Simulation summary

According to HSE06, hydrogen in an interstitial position neighboring nitrogen at the oxygen position (H<sub>i</sub>–N<sub>O</sub>) in B1 magnesium oxide (charge -1, spin 1/2, about Cs symmetry, nucleus: H with 4 Mg at 1.85 to 1.88 Å and 4 O at 1.91 to 1.98 Å, part of the defect and with the most spin) (remark: this charge is never the stable one) has a smallest-magnitude principal value of the ¹H hyperfine tensor of 1204 MHz, a middle principal ¹H HFC value by magnitude of 1206 MHz and a ¹H A-tensor principal component of greatest magnitude of 1210 MHz. At the HSE06 level, hydrogen in an interstitial position neighboring indium at the hafnium position (H<sub>i</sub>–In<sub>Hf</sub>) in m-hafnium oxide (charge -1, spin 1/2, about C1 symmetry, nucleus: H with 1 O at 0.98 Å and 1 Hf at 2.38 Å, part of the defect, 2.38 Å from the atom with the most spin) (remark: this charge is never the stable one) shows a smallest-magnitude principal value of the ¹H hyperfine tensor of 4.93 MHz, a middle principal ¹H HFC value by magnitude of 5.91 MHz and a ¹H A-tensor principal component of greatest magnitude of 11.5 MHz. According to HSE06, hydrogen in an interstitial position neighboring calcium at the zirconium position (H<sub>i</sub>–Ca<sub>Zr</sub>) in monoclinic zirconia (charge 0, spin 1/2, about C1 symmetry, nucleus: H with 1 O at 0.98 Å, 1 Ca at 2.21 Å and 1 Zr at 2.45 Å, part of the defect, 3.01 Å from the atom with the most spin) (remark: this charge is never the stable one) has a smallest-magnitude principal value of the ¹H hyperfine tensor of -1.82 MHz, a middle principal ¹H HFC value by magnitude of -3.49 MHz and a ¹H A-tensor principal component of greatest magnitude of 3.85 MHz.